formula, symmetry, theory, result
Sr2Mn(OH)6, P21/c, r²SCAN+U, energy above the convex hull 0.0 meV atom⁻¹; D_calc 3.72 g/cm^3
TiIrO4, Pc, DFT (r2SCAN), titanium 3d occupation number per atom 1.9; occupied Ti 3d band center relative to the valence band maximum -4.79 eV; iridium 5d occupation number per atom 6.7; occupied Ir 5d band center relative to the valence band maximum -3.59 eV; oxygen 2p occupation number per atom 4.9; occupied O 2p band center relative to the valence band maximum -4.59 eV
CuPd2Te6, #162, r²SCAN+rVV10, real part of the dielectric constant at a wavelength of 633 nm -25; imaginary relative permittivity (2nk) at 633 nm 19
C10H6BrNO2, #2, r²SCAN+rVV10 shifted to the HSE06 gap, calculated onset–gap separation (E_onset − E_gap) 0.10 eV; direct absorption onset at α = 10 μm⁻¹ 2.67 eV; absorption coefficient at 589 nm from direct transitions 0.00 per μm; ideal solar cell efficiency for a 0.5 μm thick absorber with direct absorption only 9.4 %
FeMoO4Cl, P4/nmm, r²SCAN+U, stiffness coefficient c11 128 GPa; stiffness coefficient c12 52.3 GPa; stiffness coefficient c13 23.0 GPa; stiffness coefficient c33 19.7 GPa; stiffness coefficient c44 7.4 GPa; stiffness coefficient c66 36.5 GPa
Y4Te7, P-42m, r²SCAN+rVV10, g(EF) 0.13 per eV per atom
AgIn2Ga2, #127, DFT (r2SCAN), bare intraband plasma frequency ħω_p 7.57 eV; minimum unscreened plasma energy over polarizations 6.91 eV; lowest bulk plasmon energy 11.61 eV; −ε′/ε″ (633 nm) 1.5; solar-weighted absorptance of an optically thick sample 15 %; visible light transmittance of a 10 nm film 14 %
ScPuO4, R-3m, DFT (r2SCAN), effective DOS Nv (T = 300 K) 1e+20 per cm³; energy offset ΔE to the next same-spin valence band 0.00 eV; ΔE to VB top of opposite spin 1.04 eV
CaCuP, #187, DFT (r2SCAN), stiffness coefficient c11 188 GPa; stiffness coefficient c12 57.6 GPa; stiffness coefficient c13 32.1 GPa; stiffness coefficient c33 127 GPa; stiffness coefficient c44 38.2 GPa
La3Mg4Ga4, #71, DFT (r2SCAN), stiffness coefficient c11 113 GPa; stiffness coefficient c12 42.8 GPa; stiffness coefficient c13 25.5 GPa; stiffness coefficient c22 86.3 GPa; stiffness coefficient c23 23.8 GPa; stiffness coefficient c33 122 GPa
Hg2ZnS3, Cmc21, DFT (r2SCAN), bulk-to-shear modulus ratio 3.19; longitudinal sound velocity 3.72 km s⁻¹; shear-wave speed cs 1.75 km s⁻¹; average sound velocity 1.97 km s⁻¹; Debye temperature (ΘD) 204 K; minimum lattice thermal conductivity κ_min 0.49 W/m·K
KCe2I6, #162, r²SCAN+U, effective mass of electrons 26.00 m_0
Ti2Mn2Fe2GeSi, #115, DFT (r2SCAN), titanium 3d occupation number per atom 3.1; normalized first moment of the occupied Ti 3d projected density of states about EF -2.20 eV; manganese 3d occupation number per atom 5.8; normalized first moment of the occupied Mn 3d projected density of states about EF -2.97 eV; iron 3d occupation number per atom 6.8; normalized first moment of the occupied Fe 3d projected density of states about EF -2.62 eV
Sr2CaSn9, #123, DFT (r2SCAN), Bader partial charge averaged over Sr sites 1.28 e; Bader partial charge averaged over Ca sites 1.33 e; Bader partial charge averaged over Sn sites -0.43 e
Sc6TiS8, #225, DFT (r2SCAN), shear elastic modulus 59.1 GPa; Young modulus 147 GPa; Poisson's ratio 0.24; D_calc 3.44 g/cm^3; bulk modulus of elasticity 95.9 GPa; universal elastic anisotropy index 0.94
Ta4RuC2, Cmcm, DFT (r2SCAN), "CIE L* 78; redness (a*) -3; b* (CIELAB color) 3; CIE 1976 a,b chroma 4"